First-principles data

1. ScNiSn in F-43m: PBEsol (remark: without LO-TO splitting) top optical phonon 228 cm-1